First-principles data

With binary-encounter-Bethe (BEB) theory on G0W0 levels//ωB97X-D3(BJ), we obtain for gaseous SiOFBr (name: bromofluorooxosilicon) (remark: not checked against measurements) an energy of the electron-impact ionisation cross-section maximum of 82 eV.
With binary-encounter-Bethe (BEB) theory on G0W0 levels//ωB97X-D3(BJ), we obtain for gaseous BCl(NMe2)2 (name: chlorobis(dimethylamino)borane) (remark: not checked against measurements) an energy of the electron-impact ionisation cross-section maximum of 73 eV.
Calculations on gaseous SiF3(OCH2CF3) (name: trifluoro(2,2,2-trifluoroethoxy)silane) with binary-encounter-Bethe (BEB) theory on G0W0 levels//ωB97X-D3(BJ) (remark: not checked against measurements) yield an energy of the electron-impact ionisation cross-section maximum of 112 eV.
Calculations on gaseous SnHMe (name: hydrido(methyl)tin) with binary-encounter-Bethe (BEB) theory on G0W0 levels//ωB97X-D3(BJ) (remark: not checked against measurements) yield an energy of the electron-impact ionisation cross-section maximum of 56 eV.
Calculations on gaseous AsClBr (name: bromochloroarsenic) with binary-encounter-Bethe (BEB) theory on G0W0 levels//ωB97X-D3(BJ) (remark: not checked against measurements) yield an energy of the electron-impact ionisation cross-section maximum of 60 eV.
Calculations on gaseous Si(NHMe) (name: (methylamido)silicon) with binary-encounter-Bethe (BEB) theory on G0W0 levels//ωB97X-D3(BJ) (remark: not checked against measurements) yield an energy of the electron-impact ionisation cross-section maximum of 62 eV.
Calculations on gaseous SiHCl2 (name: dichlorosilyl radical) with binary-encounter-Bethe (BEB) theory on G0W0 levels//ωB97X-D3(BJ) (remark: not checked against measurements) yield an energy of the electron-impact ionisation cross-section maximum of 65 eV.
With binary-encounter-Bethe (BEB) theory on Hartree-Fock orbitals with an ωB97M-V threshold, we obtain for gaseous AsH2(NiPr2) (name: (diisopropylamino)arsine) (remark: not checked against measurements) an energy of the electron-impact ionisation cross-section maximum of 72 eV.
Calculations on gaseous GeCl3(Me-amd) (name: trichloro(N,N'-dimethylacetamidinato)germane) with binary-encounter-Bethe (BEB) theory on G0W0 levels//ωB97X-D3(BJ) (remark: not checked against measurements) yield an energy of the electron-impact ionisation cross-section maximum of 71 eV.
With binary-encounter-Bethe (BEB) theory on G0W0 levels//ωB97X-D3(BJ), we obtain for gaseous ZnEt(NCO) (name: ethyl(isocyanato)zinc) (remark: not checked against measurements) an energy of the electron-impact ionisation cross-section maximum of 86 eV.
Calculations on gaseous NBr3 (name: nitrogen tribromide) with binary-encounter-Bethe (BEB) theory on G0W0 levels//ωB97X-D3(BJ) (remark: not checked against measurements) yield an energy of the electron-impact ionisation cross-section maximum of 64 eV.
Calculations on gaseous CH2FCH=CH2 (name: 3-fluoropropene) with binary-encounter-Bethe (BEB) theory on G0W0 levels//ωB97X-D3(BJ) (remark: not checked against measurements) yield an energy of the electron-impact ionisation cross-section maximum of 84 eV.
Calculations on gaseous InHEt2 (name: diethylhydridoindium) with binary-encounter-Bethe (BEB) theory on G0W0 levels//ωB97X-D3(BJ) (remark: not checked against measurements) yield an energy of the electron-impact ionisation cross-section maximum of 72 eV.
With binary-encounter-Bethe (BEB) theory on G0W0 levels//ωB97X-D3(BJ), we obtain for gaseous MgH(NiPr2) (name: (diisopropylamido)hydridomagnesium) (remark: not checked against measurements) an energy of the electron-impact ionisation cross-section maximum of 69 eV.
Calculations on gaseous GeF3(OH) (name: trifluoro(hydroxy)germane) with binary-encounter-Bethe (BEB) theory on G0W0 levels//ωB97X-D3(BJ) (remark: not checked against measurements) yield an energy of the electron-impact ionisation cross-section maximum of 108 eV.
Calculations on gaseous BiBr2 (name: bismuth dibromide) with binary-encounter-Bethe (BEB) theory on G0W0 levels//ωB97X-D3(BJ) (remark: not checked against measurements) yield an energy of the electron-impact ionisation cross-section maximum of 55 eV.
Calculations on gaseous GeH(OMe)2 (name: hydridodimethoxogermanium) with binary-encounter-Bethe (BEB) theory on G0W0 levels//ωB97X-D3(BJ) (remark: not checked against measurements) yield an energy of the electron-impact ionisation cross-section maximum of 77 eV.
With binary-encounter-Bethe (BEB) theory on G0W0 levels//ωB97X-D3(BJ), we obtain for gaseous PH2(NHtBu) (name: (tert-butylamino)phosphine) (remark: not checked against measurements) an energy of the electron-impact ionisation cross-section maximum of 70 eV.
Calculations on gaseous SiF2(OtBu) (name: (tert-butoxo)difluorosilicon) with binary-encounter-Bethe (BEB) theory on G0W0 levels//ωB97X-D3(BJ) (remark: not checked against measurements) yield an energy of the electron-impact ionisation cross-section maximum of 86 eV.
With binary-encounter-Bethe (BEB) theory on G0W0 levels//ωB97X-D3(BJ), we obtain for gaseous MgCl(OH) (name: chloro(hydroxo)magnesium) (remark: not checked against measurements) an energy of the electron-impact ionisation cross-section maximum of 69 eV.
Calculations on gaseous CF4 (name: carbon tetrafluoride) with binary-encounter-Bethe (BEB) theory on G0W0 levels//ωB97X-D3(BJ) (remark: not checked against measurements) yield an energy of the electron-impact ionisation cross-section maximum of 124 eV.
With binary-encounter-Bethe (BEB) theory on G0W0 levels//ωB97X-D3(BJ), we obtain for gaseous CH2SiMe3 (name: trimethylsilylmethyl radical) (remark: not checked against measurements) an energy of the electron-impact ionisation cross-section maximum of 68 eV.
With binary-encounter-Bethe (BEB) theory on G0W0 levels//ωB97X-D3(BJ), we obtain for gaseous Me2SO (name: dimethyl sulfoxide) (remark: not checked against measurements) an energy of the electron-impact ionisation cross-section maximum of 77 eV.